According to transition-state theory on r2SCAN+rVV10, the reaction W(CO)6 → W(CO)5* + CO on non-crystalline Si3N4 with 4.3 surface NH2 and 4.3 surface NH per square nanometer (1.16 nm² cell, gas at 10 Pa) (remark: this method missed its lab check on sticking probabilities; its edge-sharing tetrahedra may be unusually reactive; one patch of a glass that a learned potential made; the slab has a lower form; with estimated vibrations) has a Arrhenius activation energy of the reaction from the adsorbed state (250 °C) of 1.27 eV, a log10 of the prefactor of the reaction from the adsorbed state in s⁻¹ (250 °C) of 12.3, a log10 of the rate constant of the reaction from the adsorbed state in s⁻¹ (250 °C) of 0.1, a log10 of the reverse rate constant in s⁻¹ (250 °C) of 3.3 and a log10 of the reaction probability per collision (250 °C) of -12.2.
According to transition-state theory on ωB97M-V//r2SCAN+rVV10, the reaction O-H* + Si(nPr)(OMe)3 → O-Si(nPr)(OMe)2* + MeOH (Si(nPr)(OMe)3 = trimethoxy(propyl)silane) on amorphous SiO2 with 4.1 OH per nm² (1.45 nm² cell, gas at 10 Pa) (remark: r2SCAN+rVV10 missed its lab check on sticking probabilities; one patch of a glass that a learned potential made; the slab has a lower form) has a Arrhenius activation energy of the reaction from the adsorbed state (250 °C) of 1.39 eV, a log10 of the rate constant of the reaction from the adsorbed state in s⁻¹ (250 °C) of -1.5, a log10 of the reverse rate constant in s⁻¹ (250 °C) of -0.2 and a log10 of the reaction probability per collision (250 °C) of -8.9.